According to r²SCAN, BaCaCd$_{2}$F$_{8}$ [Pmmm] has an electrons per atom (filled shells, Ba 5p) of 5.9, a band centre from the valence band top (filled shells, Ba 5p) of -8.18 eV, an electrons per atom (filled shells, Cd 4d) of 10, a band centre from the valence band top (filled shells, Cd 4d) of -4.79 eV, an electrons per atom (filled shells, F 2p) of 5.8 and a band centre from the valence band top (filled shells, F 2p) of -1.31 eV. According to r²SCAN, Au8In3Sn [Cm] has an electrons per atom (filled shells, Sn 5s) of 1.6, a band centre from the Fermi level (filled shells, Sn 5s) of -7.29 eV, an electrons per atom (filled shells, Sn 5p) of 2.6 and a band centre from the Fermi level (filled shells, Sn 5p) of -3.58 eV. At the r2SCAN+U+rVV10 level, K2NaVI6 [R-3] shows an electrons per atom (filled shells, K 3p) of 6.0, a band centre from the valence band top (filled shells, K 3p) of -12.98 eV, an electrons per atom (filled shells, V 3d) of 3.5, a band centre from the valence band top (filled shells, V 3d) of -1.71 eV, an electrons per atom (filled shells, I 5p) of 5.5 and a band centre from the valence band top (filled shells, I 5p) of -1.42 eV. According to r²SCAN, Tl$_{2}$BeGeS$_{4}$ [I-4] has an electrons per atom (filled shells, S 3p) of 4.5 and a band centre from the valence band top (filled shells, S 3p) of -2.66 eV. According to r²SCAN, ZrV$_{2}$ [P6$_{3}$/mmc] has an electrons per atom (filled shells, Zr 4d) of 3.2, a band centre from the Fermi level (filled shells, Zr 4d) of -1.25 eV, an electrons per atom (filled shells, V 3d) of 3.9 and a band centre from the Fermi level (filled shells, V 3d) of -1.19 eV. At the r²SCAN level, Sr$_{4}$Ag$_{3}$Zn [Pmm2] shows an electrons per atom (filled shells, Ag 4d) of 9.9, a band centre from the Fermi level (filled shells, Ag 4d) of -5.05 eV, an electrons per atom (filled shells, Zn 3d) of 10 and a band centre from the Fermi level (filled shells, Zn 3d) of -7.41 eV. At the r²SCAN level, Y2RuGe [Amm2] shows an electrons per atom (filled shells, Y 4d) of 2.0, a band centre from the Fermi level (filled shells, Y 4d) of -1.88 eV, an electrons per atom (filled shells, Ru 4d) of 7.5, a band centre from the Fermi level (filled shells, Ru 4d) of -1.88 eV, an electrons per atom (filled shells, Ge 4s) of 1.3 and a band centre from the Fermi level (filled shells, Ge 4s) of -8.79 eV. According to r²SCAN, Nb5Pt4Cu [P4/mmm] has an electrons per atom (filled shells, Nb 4d) of 4.3, a band centre from the Fermi level (filled shells, Nb 4d) of -2.46 eV, an electrons per atom (filled shells, Pt 5d) of 8.8, a band centre from the Fermi level (filled shells, Pt 5d) of -4.18 eV, an electrons per atom (filled shells, Cu 3d) of 9.6 and a band centre from the Fermi level (filled shells, Cu 3d) of -3.45 eV. At the r2SCAN+rVV10 level, C$_{8}$H$_{15}$NO$_{2}$ [P-1] shows an electrons per atom (filled shells, C 2p) of 2.9, a band centre from the valence band top (filled shells, C 2p) of -4.30 eV, an electrons per atom (filled shells, H 1s) of 0.7, a band centre from the valence band top (filled shells, H 1s) of -4.84 eV, an electrons per atom (filled shells, O 2p) of 4.7 and a band centre from the valence band top (filled shells, O 2p) of -2.36 eV. According to r2SCAN+U, GeVO$_{4}$ [Cmmm] has an electrons per atom (filled shells, Ge 4s) of 0.6, a band centre from the valence band top (filled shells, Ge 4s) of -8.76 eV, an electrons per atom (filled shells, Ge 4p) of 0.9, a band centre from the valence band top (filled shells, Ge 4p) of -5.80 eV, an electrons per atom (filled shells, V 3d) of 2.9 and a band centre from the valence band top (filled shells, V 3d) of -3.31 eV. According to r²SCAN, Y$_{6}$P$_{5}$Te [C2/m] has an electrons per atom (filled shells, Y 4d) of 2.0, an electrons per atom (filled shells, P 3p) of 4.0, a band centre from the Fermi level (filled shells, P 3p) of -2.88 eV, an electrons per atom (filled shells, Te 5s) of 1.6, a band centre from the Fermi level (filled shells, Te 5s) of -12.41 eV and an electrons per atom (filled shells, Te 5p) of 4.5. According to r²SCAN, Cs$_{2}$AgF$_{4}$ [Cmce] has an electrons per atom (filled shells, Cs 5p) of 5.9, a band centre from the valence band top (filled shells, Cs 5p) of -6.86 eV, an electrons per atom (filled shells, Ag 4d) of 9.3, a band centre from the valence band top (filled shells, Ag 4d) of -2.87 eV, an electrons per atom (filled shells, F 2p) of 5.7 and a band centre from the valence band top (filled shells, F 2p) of -3.09 eV. According to r²SCAN, NbNiAs$_{2}$ [Pnma] has an electrons per atom (filled shells, As 4p) of 3.5 and a band centre from the Fermi level (filled shells, As 4p) of -4.33 eV. At the r²SCAN level, La2Ir3Ga [R-3m] shows an electrons per atom (filled shells, La 5d) of 2.2, a band centre from the Fermi level (filled shells, La 5d) of -3.03 eV, an electrons per atom (filled shells, La 4f) of 0.3, a band centre from the Fermi level (filled shells, La 4f) of -2.11 eV, an electrons per atom (filled shells, Ir 5d) of 8.0 and a band centre from the Fermi level (filled shells, Ir 5d) of -2.61 eV. According to r²SCAN, V$_{3}$MoFe$_{2}$ [P4/mmm] has an electrons per atom (filled shells, V 3d) of 3.9, a band centre from the Fermi level (filled shells, V 3d) of -2.10 eV, an electrons per atom (filled shells, Mo 4d) of 5.4, a band centre from the Fermi level (filled shells, Mo 4d) of -2.47 eV, an electrons per atom (filled shells, Fe 3d) of 6.7 and a band centre from the Fermi level (filled shells, Fe 3d) of -2.96 eV. According to r²SCAN, KPd(SO$_{4}$)$_{2}$ [C2/m] has an electrons per atom (filled shells, O 2p) of 4.8 and a band centre from the valence band top (filled shells, O 2p) of -3.67 eV. At the r²SCAN level, Rb$_{3}$Na$_{2}$NpO$_{6}$ [C2/m] shows an electrons per atom (filled shells, Rb 4p) of 5.9, a band centre from the valence band top (filled shells, Rb 4p) of -9.95 eV, an electrons per atom (filled shells, Np 6d) of 1.8, a band centre from the valence band top (filled shells, Np 6d) of -2.65 eV, an electrons per atom (filled shells, Np 5f) of 3.5 and a band centre from the valence band top (filled shells, Np 5f) of -1.60 eV. At the r²SCAN level, Pd$_{12}$Cu$_{6}$Ga [R-3] shows an electrons per atom (filled shells, Ga 4p) of 2.1 and a band centre from the Fermi level (filled shells, Ga 4p) of -3.90 eV. At the r²SCAN level, CsZn2(BO3)Cl2 [R32, no. 155] shows an electrons per atom (filled shells, O 2p) of 5.2, a band centre from the valence band top (filled shells, O 2p) of -3.00 eV, an electrons per atom (filled shells, Cl 3p) of 5.8 and a band centre from the valence band top (filled shells, Cl 3p) of -1.27 eV. According to r²SCAN, Sr$_{2}$ScPt$_{3}$Ge$_{4}$ [P-4m2] has an electrons per atom (filled shells, Sc 3d) of 1.8, a band centre from the Fermi level (filled shells, Sc 3d) of -1.68 eV, an electrons per atom (filled shells, Pt 5d) of 9.0, a band centre from the Fermi level (filled shells, Pt 5d) of -3.58 eV, an electrons per atom (filled shells, Ge 4s) of 1.5 and a band centre from the Fermi level (filled shells, Ge 4s) of -8.60 eV. At the r2SCAN+rVV10 level, C13H9CoN5O5 [C2/c] shows an electrons per atom (filled shells, Co 3d) of 7.2, a band centre from the valence band top (filled shells, Co 3d) of -1.83 eV, an electrons per atom (filled shells, C 2p) of 2.6, a band centre from the valence band top (filled shells, C 2p) of -5.95 eV, an electrons per atom (filled shells, O 2p) of 4.6 and a band centre from the valence band top (filled shells, O 2p) of -4.56 eV. According to r²SCAN, Ti$_{12}$Al$_{3}$Sn [Pmmm] has an electrons per atom (filled shells, Sn 5p) of 3.4 and a band centre from the Fermi level (filled shells, Sn 5p) of -3.04 eV. At the r2SCAN+rVV10 level, CaIn$_{2}$Cl$_{6}$ [C2/c] shows an electrons per atom (filled shells, In 5s) of 1.0, a band centre from the valence band top (filled shells, In 5s) of -4.45 eV, an electrons per atom (filled shells, In 5p) of 1.4, an electrons per atom (filled shells, Cl 3p) of 5.5 and a band centre from the valence band top (filled shells, Cl 3p) of -1.73 eV. According to r²SCAN, Zr$_{3}$Ru$_{4}$Ga [P4/mmm] has an electrons per atom (filled shells, Zr 4d) of 2.9, a band centre from the Fermi level (filled shells, Zr 4d) of -2.77 eV, an electrons per atom (filled shells, Ru 4d) of 7.4, a band centre from the Fermi level (filled shells, Ru 4d) of -2.44 eV, an electrons per atom (filled shells, Ga 4s) of 1.1 and a band centre from the Fermi level (filled shells, Ga 4s) of -7.27 eV.